{"compound": "TaPd2Cu", "space_group": "No. 123", "system": "(110) surface plane, thickness t = 4.0 Å", "method": "PBEsol+DMFT", "largest long-lived d-shell local moment in the paramagnetic state [μB]": 0.025, "largest instantaneous d-shell magnetic moment [μB]": 0.737, "mass enhancement factor": 1.016}
{"compound": "yttrium tetraboride", "space_group": "No. 127", "system": "Y-site Ag (Ag_Y), substituted fraction x = 1/8", "method": "DFT-r2SCAN", "unit-cell parameter a [Å]": 7.110, "c lattice constant [Å]": 4.031, "mean distance between the dopant and its 18 nearest neighbours [Å]": 2.933, "lattice volume change on a per-atom basis [%]": 0.534}
{"compound": "Ir4Co", "system": "(0001) surface slab, ~11 Å thick ({111} of the parent cubic lattice), outermost Ir replaced by Rh", "method": "DFT-r2SCAN", "work function [eV]": 5.12}
{"compound": "Rh5Ni4", "space_group": "No. 139", "system": "(001) surface plane, thickness t = 5.5 Å", "method": "PET-OMat-S (machine-learned potential)", "surface energy σ [J/m^2]": 2.24}
{"compound": "Ca2AuAsO6", "space_group": "C2/m", "method": "DFT (LDA)", "remark": "doubtful: it includes the strain energy of another functional's geometry", "formation energy [eV/atom]": -2.14}
{"compound": "CoCu2", "space_group": "No. 187", "system": "(11-20) surface plane, thickness t = 7.4 Å", "method": "DFT-r2SCAN", "work function [eV]": 4.44}
{"compound": "Pd5In2Ge", "space_group": "Pbam", "system": "(100) surface, 5.6 Å film", "method": "DFT-PBEsol", "surface energy σ [J/m^2]": 1.21}
{"compound": "Sc2S3", "space_group": "P-3m1", "system": "sheet, 3 layers", "method": "r²SCAN+D3(BJ)", "electron affinity (EA) [eV]": 5.16}
{"compound": "NaAlSi", "space_group": "P4/nmm", "system": "(100) surface, 6.2 Å film", "method": "DFT-r2SCAN", "near-Fermi-level density of states (DOS, window half-width ≈ 0.2 eV) [states/eV per atom]": 0.294}
{"compound": "Zr5MoRh4", "space_group": "P4/mmm", "method": "DFT-r2SCAN", "near-Fermi-level density of states (DOS, window half-width ≈ 0.2 eV) [states/eV per atom]": 0.772}
{"compound": "rutile chromium dioxide", "system": "(100) surface plane, thickness t = 11.0 Å", "method": "MS2", "remark": "doubtful: it includes the strain energy of another functional's geometry", "surface energy σ [J/m^2]": 1.26}
{"compound": "U2Ir2Tl", "space_group": "No. 127", "method": "PET-OMat-S (machine-learned potential)", "volume [Å^3/atom]": 21.1}
{"compound": "MgYSn2", "space_group": "No. 121", "system": "neutral Sn monovacancy (V_Sn) (10-fold site), 32-atom simulation cell, with respect to the elemental phases", "method": "TM", "remark": "doubtful: it includes the strain energy of another functional's geometry", "formation energy [eV]": 2.52}
{"compound": "Al6P2AsSb3", "space_group": "No. 156", "system": "neutral Al monovacancy (V_Al) (next to 3 P and 1 Sb), 48 atoms/cell", "method": "DFT-PBEsol", "remark": "doubtful", "average outward relaxation of the first-neighbor shell around the defect [Å]": -0.324, "max. displacement of host atoms [Å]": 1.277}
{"compound": "RuAsSe", "space_group": "No. 14", "system": "(001) surface plane, thickness t = 14.1 Å", "method": "DFT (LDA)", "work function [eV]": 5.11}
{"compound": "D019 Fe3Ga", "method": "DFT-PBEsol", "near-Fermi-level density of states (DOS, window half-width ≈ 0.4 eV) [states/eV per atom]": 0.828, "spin polarization ratio near the Fermi energy [%]": -1.31, "largest local magnetic moment (spin contribution) [μB]": 2.166, "experimental value": "Fe3Ga (Fm-3m): ordered moment = 2.18 μB (for Fe, 298 K, site D)"}
{"compound": "rocksalt cadmium selenide", "system": "Cd-site Zn (Zn_Cd), substituted fraction x = 1/16", "method": "DFT-r2SCAN", "substitution energy E_sub [eV]": 0.31}
{"compound": "TaWMo2N4", "space_group": "No. 5", "system": "neutral Mo monovacancy (V_Mo) (site 1 of 2), 24-atom simulation cell, with respect to the elemental phases", "method": "DFT-PBEsol", "formation energy [eV]": -1.01}
{"compound": "HfPtTe4", "space_group": "P-3m1", "system": "neutral Te vacancy (next to 3 Hf), 24-atom cell, from the pure elements", "method": "MACE-MPA-0 (machine-learned potential)", "remark": "doubtful: it includes the strain energy of another functional's geometry", "formation energy [eV]": 2.77}
{"compound": "HfCoAl", "space_group": "No. 157", "system": "neutral Co monovacancy (V_Co) (6-fold site), 27-atom simulation cell, with respect to the elemental phases", "method": "MACE-MPA-0 (machine-learned potential)", "formation energy [eV]": 1.09}
{"compound": "WZnAl2", "space_group": "No. 119", "system": "(100) surface plane, thickness t = 5.5 Å", "method": "DFT-PBEsol", "calculated energy band gap [eV]": 0.00}
{"compound": "InAl2BP4", "space_group": "Pm", "system": "Si substituting for P (site 4 of 4), 1 in 16", "method": "DFT-r2SCAN", "unit-cell parameter a [Å]": 6.632, "lattice parameter b [Å]": 3.740, "c lattice constant [Å]": 6.707, "mean distance between the dopant and its 4 nearest neighbours [Å]": 2.372, "lattice volume change on a per-atom basis [%]": 0.078}
{"compound": "ZrNb2MoS8", "space_group": "No. 156", "system": "neutral Mo-on-Nb antisite defect (Mo_Nb) (site 2 of 2), 36-atom simulation cell, with respect to the elemental phases", "method": "rVV10", "formation energy [eV]": 0.77}
{"compound": "Y3Sc7", "space_group": "No. 12", "method": "DFT-r2SCAN", "formation energy [eV/atom]": 0.08}